Compound  Symmetry  Functional  Theoretical energy band gap [eV]  measured
cubic MnSi  Pm-3m  DFT-LDA  0.00  MnSi (P213): band gap 0 eV (a metal, no gap)